Ca2Pb3O8 (space group C2/m), at 5 GPa; vdW-DF3-opt2; atomic volume 14.7 Å³/atom
NaZn2AlTe4 (space group I-42m); HISS; theoretical band-gap energy 2.49 eV
MoRh₂Al (space group I4/mmm); HSE06; magnetization M 0.21 μ_B/atom
Hg3Cd5S8 (space group R3m); GGA-PBEsol (remark: doubtful: the gap is so narrow that the bands may be inverted); electron effective mass m* 0.04 m0
La₂Rh₂Ag (space group P2/m), (001)-plane biaxial strain: +1.2%; HSE12s; theoretical band-gap energy 0.00 eV
SrMgCuSi₂ (space group I4̄m2); r²SCAN; atomic volume 19.7 Å³/atom
KBrF₂ (space group P6₃/mmc); r²SCAN; mass density 2.731 g cm⁻³; average nearest-neighbour interatomic distance 2.155 Å; a 4.321 Å; lattice parameter c 11.81 Å; mean distance d_avg of the 6 nearest atoms from the K site 2.677 Å
W3MoS5Se3 (space group P3m1), -0.8% uniaxial strain along [11-20]; CHGNet 0.3.0+D3(BJ) (machine-learned potential) (remark: without LO-TO splitting); highest-frequency Γ mode without LO–TO splitting 418 cm-1
PtZn₂Al (space group P6₃/mmc); r²SCAN; resistivity ρ at 300 K 9.2 μΩ cm
NbV₃Ni₄ (space group I4mm); r²SCAN; atomic volume 12.5 Å³/atom
Sr₂BiSbO₆ (space group R3̄), pressurized to 4 GPa; evGW0@r2SCAN; theoretical direct band gap 4.666 eV
InMnGaF₆ (space group P312), (0001)-plane biaxial strain: +1.5%; PBEsol0; atomic volume 16.5 Å³/atom